DFT results

a vacuum-separated ZrO2 (100) slab containing 6 cation planes and constructed from the non-centrosymmetric orthorhombic structure (space group Pca2_1) (polar axis c, 1×2 cell, bare, doped with 1 Sn for Zr per 51 Å² cell, dopants in the second cation layer) was studied in one-shot HSE06 on r2SCAN+rVV10 orbitals and geometries (remark: the same calculation in r2SCAN+rVV10 missed its lab check; the doped film is only metastable with the dopants in the middle), where its segregation energy from the film's middle (negative if favorable) equals -0.055 eV per Sn.